Simulation summary

Crystal; Symmetry; System; Theory; Remark; Result
rhombohedral Sn₂HfMg; R3̄m, No. 166; (101̄0) surface, 5.7 Å film; HSE06; doubtful: it includes the strain energy of another functional's geometry; surface energy γ 0.89 J/m^2
cubic CoCrTi₂; Fm3̄m, No. 225; (1 1 0) surface, 6.3 Å film; r2SCAN; doubtful; net magnetization 0.62 μ_B/atom